Simulation summary

crystal & symmetry & system & theory & remark & result \\
\hline
Cd₂OTe & I4̄2d & -0.75% isotropic strain within the (100) plane & PBEsol & - & cell volume per atom 23.4 Å^3/atom \\
La₂FeGe₄ & Amm2 & - & HSE06 & doubtful & formation energy per atom -0.63 eV per atom \\